First-principles data

Task: estimate the DFT-HSE06 result for N on O's site next to a vacancy of O in alpha-Al2O3 (R-3c) (charge +2, spin 1/2, about C1 symmetry, nucleus: O with 4 Al at 1.86 to 2.03 Å, 2.5 Å from the atom with the most spin).
Answer: ¹⁷O A-tensor eigenvalue of smallest magnitude -4.77 MHz, principal component of A(¹⁷O) with the second-largest magnitude -5.22 MHz, ¹⁷O HFC principal value Aii (greatest in magnitude) -20.7 MHz and core correction A1c to the ¹⁷O Fermi-contact hyperfine coupling 3.65 MHz

Q: What does DFT-HSE06 give for phosphorus on the oxygen site (P_O) in alpha-quartz SiO2 (P3221, no. 154) (charge 0, spin 1/2, about C1 symmetry, nucleus: O with 2 Si at 1.61 to 1.62 Å, 3.35 Å from the atom with the most spin)?
A: The ¹⁷O A-tensor eigenvalue of smallest magnitude is -7.71 MHz, the principal component of A(¹⁷O) with the second-largest magnitude is -7.74 MHz, the ¹⁷O HFC principal value Aii (greatest in magnitude) is -12.6 MHz and the core correction A1c to the ¹⁷O Fermi-contact hyperfine coupling is 1.01 MHz.

Task: estimate the DFT-HSE06 result for an interstitial molybdenum atom (Mo_i) in monoclinic HfO2 (charge +2, spin 1, about Ci symmetry, nucleus: O with 1 Mo at 2.05 Å and 3 Hf at 2.16 to 2.20 Å, 2.05 Å from the atom with the most spin, mean of 2 alike) (remark: the ground state is unsure).
Answer: ¹⁷O A-tensor eigenvalue of smallest magnitude -3.56 MHz, principal component of A(¹⁷O) with the second-largest magnitude 5.21 MHz, ¹⁷O HFC principal value Aii (greatest in magnitude) -6.94 MHz and core correction A1c to the ¹⁷O Fermi-contact hyperfine coupling 4.13 MHz

Q: What does DFT-HSE06 give for a vacancy on the zirconium sublattice (V_Zr) in monoclinic ZrO2 (charge -1, spin 1/2, about C1 symmetry, nucleus: O with 2 Zr at 1.92 to 1.97 Å, 2.57 Å from the atom with the most spin) (remark: the state is in doubt)?
A: The ¹⁷O A-tensor eigenvalue of smallest magnitude is -0.70 MHz, the principal component of A(¹⁷O) with the second-largest magnitude is -1.09 MHz, the ¹⁷O HFC principal value Aii (greatest in magnitude) is -10.8 MHz and the core correction A1c to the ¹⁷O Fermi-contact hyperfine coupling is 2.48 MHz.

Q: What does DFT-HSE06 give for chromium on the gallium site (Cr_Ga) in InGaZnO4 (P2/m, no. 10) (Ga and Zn ordered in rows, charge 0, spin 3/2, about Cs symmetry, nucleus: O with 1 Ga at 1.86 Å, 1 Cr at 1.94 Å and 1 Zn at 2.01 Å, 1.94 Å from the atom with the most spin, mean of 2 alike)?
A: The ¹⁷O A-tensor eigenvalue of smallest magnitude is -2.85 MHz, the principal component of A(¹⁷O) with the second-largest magnitude is -8.92 MHz, the ¹⁷O HFC principal value Aii (greatest in magnitude) is -9.67 MHz and the core correction A1c to the ¹⁷O Fermi-contact hyperfine coupling is 0.58 MHz.

Task: estimate the DFT-HSE06 result for the oxygen–silicon complex (O_i–Si_In) in bixbyite In2O3 (Ia-3, no. 206) (charge 0, spin 1/2, on the In site with 6 O at a mean 2.19 Å, about C1 symmetry, nucleus: O with 1 Si at 1.68 Å and 3 In at 2.15 to 2.36 Å, 4.56 Å from the atom with the most spin) (remark: this charge is never the stable one).
Answer: ¹⁷O A-tensor eigenvalue of smallest magnitude -5.14 MHz, principal component of A(¹⁷O) with the second-largest magnitude -5.21 MHz, ¹⁷O HFC principal value Aii (greatest in magnitude) -17.0 MHz and core correction A1c to the ¹⁷O Fermi-contact hyperfine coupling 3.10 MHz

Task: estimate the DFT-HSE06 result for manganese on the gallium site (Mn_Ga) in monoclinic Ga2O3 (charge 0, spin 2, on the Ga site with 6 O at a mean 2.00 Å, about C1 symmetry, nucleus: O with 2 Ga at 1.81 to 1.90 Å and 1 Mn at 2.07 Å, 2.07 Å from the atom with the most spin).
Answer: ¹⁷O A-tensor eigenvalue of smallest magnitude -13.0 MHz, principal component of A(¹⁷O) with the second-largest magnitude -14.4 MHz, ¹⁷O HFC principal value Aii (greatest in magnitude) -20.9 MHz and core correction A1c to the ¹⁷O Fermi-contact hyperfine coupling 2.32 MHz

Task: estimate the DFT-HSE06 result for the vacancy–carbon complex (V_O–C_O) in HfZrO4 (Pc, no. 7) (polar orthorhombic phase, Hf and Zr in alternate (001) planes, charge -1, spin 1/2, on the O site with 1 Hf and 2 Zr at a mean 2.11 Å and the O site with 2 Hf and 2 Zr at a mean 2.19 Å, about C1 symmetry, nucleus: O with 2 Zr at 2.06 to 2.20 Å and 1 Hf at 2.09 Å, 3.73 Å from the atom with the most spin) (remark: this charge is never the stable one).
Answer: ¹⁷O A-tensor eigenvalue of smallest magnitude -4.92 MHz, principal component of A(¹⁷O) with the second-largest magnitude -5.01 MHz, ¹⁷O HFC principal value Aii (greatest in magnitude) -12.3 MHz and core correction A1c to the ¹⁷O Fermi-contact hyperfine coupling 1.66 MHz